DFT results

r²SCAN predicts that CaAl$_{4}$O$_{7}$ (monocalcium dialuminate) [C2/c, monoclinic] has an average distance from Ca to its 5 nearest neighbors of 2.364 Å.

HSE06 predicts that Ca$_{2}$PbWO$_{6}$ [C2/m, monoclinic] has an average distance from Ca to its 5 nearest neighbors of 2.357 Å and an average distance from Pb to its 5 nearest neighbors of 2.486 Å.